Calculated properties

We ran DFT-r2SCAN on Sc<sub>4</sub>CoAs [#62] and found that its Sc 3d orbital occupancy per atom is 1.9, its barycentre of the filled part of the Sc 3d band referenced to the Fermi energy is -1.68 eV, its Co 3d orbital occupancy per atom is 8.0, its barycentre of the filled part of the Co 3d band referenced to the Fermi energy is -1.75 eV, its As 4s orbital occupancy per atom is 1.6 and its barycentre of the filled part of the As 4s band referenced to the Fermi energy is -11.49 eV.